r²SCAN gives RhIn on AlN(0001) an interfacial energy of 2.02 J/m². r²SCAN predicts that CdSe(0001̄) covered by Ni₃Sb has an interfacial energy of 0.31 J/m². r²SCAN gives PtSi on Si(001), with segregated W an interfacial energy of 1.00 J/m². r²SCAN predicts that F-terminated diamond(110) covered by RhBi has an interfacial energy of -4.23 J/m².